DFT results

DFT-HSE06 run on fluorite-type NpH2 (remark: not the ground state) finished: theoretical electronic band gap = 0.00 eV
DFT-HSE06 run on Ru3Ge (Fm-3m, #225) finished: theoretical electronic band gap = 0.00 eV